Calculated properties

RbNbSi3O9 (P-6c2) was studied in r²SCAN, where its volume equals 14.4 Å³ per atom.
Within r²SCAN+rVV10 shifted to the HSE06 gap, Ag$_{3}$VSe$_{4}$ (Pmn2$_{1}$, #31) is found to have a refractive index at 589 nm (along a) of 3.86, a refractive index at 589 nm (along b) of 3.26 and a refractive index at 589 nm (along c) of 3.59.
RbAg$_{3}$ZrS$_{4}$ (P$\bar{4}$3m, #215) was studied in HSE06, where its theoretical least direct gap equals 3.13 eV and its theoretical band gap with spin-orbit coupling equals 2.33 eV.
Within r²SCAN+U, Mg$_{30}$ZnNiO$_{32}$ (P4/mmm, #123) is found to have a quadrupole coupling size (Ni) of 2.50 MHz and a highest NQR line (Ni) of 1.25 MHz.
K$_{3}$Y$_{2}$PuS$_{6}$ (C2/m, #12) was studied in r²SCAN+rVV10, where its electron density of states mass equals 13 m_e, its effective density of conduction states at 300 K equals 1.2e+21 per cm³, its distance to the next conduction band of its spin equals 0.03 eV, its distance to the conduction bottom of the other spin equals 0.47 eV, its hole density of states mass equals 17 m_e and its effective density of valence states at 300 K equals 1.7e+21 per cm³.
NpMoO$_{4}$ (Cmmm, #65) was studied in r²SCAN+U, where its other spins edge below the valence band top equals 2.01 eV and its other spins edge above the conduction band bottom equals 1.06 eV.
Within r²SCAN, Ni$_{5}$InAs (P4/mmm, #123) is found to have a permittivity at 633 nm (ε1) of -8.9 and a permittivity at 633 nm (ε2) of 19.
Within GW (G0W0 from r²SCAN), Zn$_{3}$Mo$_{2}$O$_{9}$ (P2$_{1}$/m, #11) is found to have a theoretical least direct gap of 5.53 eV, a quasiparticle weight at valence top of 0.77, a quasiparticle weight at conduction bottom of 0.79, a theoretical band gap with spin-orbit coupling of 5.45 eV and a theoretical least direct gap with spin-orbit coupling of 5.53 eV.
La$_{3}$Ag$_{2}$Sn$_{4}$ (C2/m, #12) was studied in r²SCAN, where its plasma frequency equals 2.62 eV, its rms Fermi velocity equals 4.56 ×10⁵ m/s, its resistivity times mean free path equals 34.4 ×10⁻¹⁶ Ω m², its lowest plasma frequency equals 2.16 eV, its highest plasma frequency equals 2.88 eV and its resistivity times mean free path along best axis equals 28.4 ×10⁻¹⁶ Ω m².
Within r²SCAN+rVV10 shifted to the HSE06 gap, C6H4Cl2CuN2 (P21/c) is found to have a refractive index at 589 nm (at 7° from a) of 1.64, a refractive index at 589 nm (along b) of 1.88 and a refractive index at 589 nm (nearly perpendicular to the ab plane) of 1.91.
Within r²SCAN, Mg$_{2}$PdGa$_{6}$ (C2/m, #12) is found to have a states at the Fermi level per eV per atom of its element (Pd 4d) of 0.18, a states at the Fermi level per eV per atom of its element (Ga 4s) of 0.094 and a states at the Fermi level per eV per atom of its element (Ga 4p) of 0.26.
Ag4Ni2F9 (C2/c) was studied in r²SCAN+U, where its nearest neighbours (Ni–F) equals 1.96 Å and its nearest neighbours (Ag–F) equals 2.21 Å.